{"formula": "BeCl₂", "sg": "Fm3̄m", "xc": "CHGNet 0.3.0+D3(BJ) (machine-learned potential)", "energy relative to the Ibam structure [meV/atom]": 1023}
{"formula": "ZnSiO₃", "sg": "Ibam", "case": "initial space group C2/c", "xc": "AM05", "energy relative to the Ibam structure [meV/atom]": 0.000}
{"formula": "MgSiO₃ ilmenite", "xc": "PBE+D3(BJ)", "energy relative to the Ibam structure [meV/atom]": -12.30}
{"formula": "SiSe₂", "sg": "P3̄m1", "xc": "LDA", "energy relative to the Ibam structure [meV/atom]": -0.340}
{"formula": "tetragonal SiS₂", "sg": "I4̄2d", "xc": "LDA", "remark": "doubtful: it includes the strain energy of another functional's geometry", "energy relative to the Ibam structure [meV/atom]": -15.61}